[r2SCAN on r2SCAN+rVV10 geometries] a free-standing (-111) film of 6 cation layers cut from monoclinic (P21/c) HfO2, with 2 H2O taken up on each face, doped with 2 Al for Hf and 1 O vacancy per 44 Å² cell, dopants in the second cation layer (remark: the same calculation in r2SCAN+rVV10 missed its lab check): solute segregation energy E_segr from the film's mid-thickness (negative for favourable segregation) = -0.344 eV per Al
[r2SCAN on r2SCAN+rVV10 geometries] free-standing ZrO2 slab (parent phase: tetragonal P42/nmc, orientation: (101), cation layers: 6), indexed on a 3.6 × 3.6 × 5.2 Å cell, with 2 H2O taken up on each face, doped with 2 Al for Zr and 1 O vacancy per 45 Å² cell, dopants in the outermost cation layer (remark: the same calculation in r2SCAN+rVV10 missed its lab check; includes a lasting rearrangement of the host; the doped film is only metastable with the dopants in the middle): solute segregation energy E_segr from the film's mid-thickness (negative for favourable segregation) = -0.942 eV per Al